[r2SCAN meta-GGA] amorphous In-Zn oxide (In:Zn = 1:3), O atom (bonded to 3 In and 1 Zn; 3.01 Å from the defect) at an O vacancy (charge +2; the missing O was bonded to 2 In and 2 Zn; nearest metals Zn at 2.3 Å, Zn at 2.4 Å, In at 2.5 Å, In at 2.6 Å and Zn at 2.9 Å) (remark: not checked against measurements; a learned potential made the glass; without the cell's charged background, about 0.2 eV higher per unit of positive charge; with the core hole its sign may differ): initial-state O 1s binding-energy shift (relative to its element's mean in the defect-free film) = 0.26 eV, initial-state O 1s binding-energy shift (relative to the same atom without the defect) = -0.02 eV
[r2SCAN+rVV10] tetragonal phase of ZrO2 (space group P42/nmc) with N and Cl substituted on 1.56% and 1.56% of the anion sites, respectively, stress-free, Zr32O62NCl cell (remark: this method missed its lab check; the tetragonal cell is distorted, and is tetragonal only on average; functionals disagree widely): mean static permittivity (at fixed strain) = 51.7, lowest principal static permittivity (at fixed strain) = 19.6, middle principal static permittivity (at fixed strain) = 57.6, highest principal static permittivity (at fixed strain) = 77.8
[HSE06 on r2SCAN+rVV10 geometries] antipolar orthorhombic (Pbca) ZrO2 with La on 6.25% of the cation sites and V on 6.25% of the cation sites, stress-free, one quasi-random Zr28La2V2O64 cell (remark: not checked against measurements): energy relative to the monoclinic phase = 72.6 meV per formula unit
[r2SCAN meta-GGA] amorphous In-Ga-Zn oxide (In:Ga:Zn = 3:1:1), O atom (bonded to 2 In and 1 Zn; to 3 In and 1 Zn without the defect; 2.18 Å from the defect) at an O vacancy holding one H (charge +1; as H on metal; the missing O was bonded to 2 In and 2 Zn; nearest metals Zn at 1.9 Å, Zn at 1.9 Å, In at 2.1 Å, In at 2.5 Å and Zn at 3.7 Å) (remark: such values missed their lab check; a learned potential made the glass; the sign means little, as η is near 1): quadrupole coupling C_Q of ¹⁷O = 4.35 MHz, field-gradient asymmetry η = 0.91
[HSE06 hybrid DFT] Bi3SbTe6 [R-3m], S on Te's site, an ordered alloy, on the 6c site with 3 Bi neighbours at a mean 3.07 Å: distance from the S atom to its nearest neighbour, Bi (charge 0) = 2.74 Å, displacement of the S atom from the lattice site (charge 0) = 0.50 Å
[ωB97X-D3(BJ)] transition state of the gas-phase reaction Ti(N(CH3)2)4 + Si(NH2)4 → Ti(N(CH3)2)3(NH2) + Si(NH2)3(N(CH3)2), singlet path, step 2 of 2; second reactant: a molecular model of an amino group; surface modeled: silicon nitride: magnitude of the imaginary frequency = 120 cm-1, total Hirshfeld charge on the first reactant's atoms = 0.06 e
[rev-vdW-DF2] clean Ir(111) single-crystal surface, ordered monolayer of the carboxylic acid C12H22O2 (R-COOH → RCOO* + ½ H2, R = undec-10-enyl), 5.24 molecules per nm², 1 per cell (remark: this kind of calculation missed its lab check): monolayer thickness (from the uncoated surface's top atom to the molecules', not counting H) = 15.3 Å
[harmonic transition-state theory on RPBE//rev-vdW-DF2] SiHCH3* → CH3* + SiH* step on the ScSi(010) slab with Sc and Si in its terminating layer (bulk axis order c < a < b): log10 of the forward rate constant in s⁻¹ (200 °C) = 8.0, log10 of the forward rate constant in s⁻¹ (300 °C) = 8.9, log10 of the forward rate constant in s⁻¹ (400 °C) = 9.6, log10 of the backward rate constant in s⁻¹ (300 °C, per site at unit coverages) = 5.1